Q: What does PET-OMat-S (machine-learned potential) give for Fe2Co2PtNi [Amm2] (+2.4% (010) biaxial strain)?
A: The elastic strain energy is 7.994 meV atom⁻¹ and the direction-averaged in-plane stress σ_ip (positive for tension) is 4.106 GPa.

Task: estimate the MACE-MPA-0 (machine-learned potential) result for B20 CoSi (+1.2% (001) biaxial strain).
Answer: elastic strain energy 4.205 meV atom⁻¹ and direction-averaged in-plane stress σ_ip (positive for tension) 5.099 GPa

Q: What does MACE-MPA-0 (machine-learned potential) give for MnFePt3Ni3 [P-4m2] (-1.5% (001) biaxial strain)?
A: The elastic strain energy is 5.598 meV atom⁻¹ and the direction-averaged in-plane stress σ_ip (positive for tension) is -4.618 GPa.

Q: What does rigid-ion Morse (force field) give for NiCr2O4 [Fd-3m] (-2.25% uniaxial strain along [001])?
A: The elastic strain energy is 2.316 meV atom⁻¹ and the applied uniaxial stress (σ > 0 for tension) is -2.999 GPa.

Task: estimate the PET-MAD-S 1.6 (machine-learned potential) result for Y2Se2HI [Pmm2] (+3% biaxial strain parallel to (010), zero out-of-plane strain).
Answer: elastic strain energy 11.68 meV atom⁻¹ and direction-averaged in-plane stress σ_ip (positive for tension) 2.307 GPa

Task: estimate the MACE-MPA-0 (machine-learned potential) result for Pd3Rh3SbBi5 [Cm] (uniaxial ε_[010] = +2.4%, ε_⊥ = 0).
Answer: elastic strain energy 4.949 meV atom⁻¹ and applied uniaxial stress (σ > 0 for tension) 2.951 GPa

Q: What does PBE give for Ni3Au2Cd3 [Pmmm] (+0.8% (001) biaxial strain)?
A: The elastic strain energy is 0.806 meV atom⁻¹ and the direction-averaged in-plane stress σ_ip (positive for tension) is 1.045 GPa.

Q: What does EAM (force field) give for C16 Zr2Ni [I4/mcm] (-4.5% uniaxial strain along [100])?
A: The elastic strain energy is 5.520 meV atom⁻¹ and the applied uniaxial stress (σ > 0 for tension) is -2.383 GPa.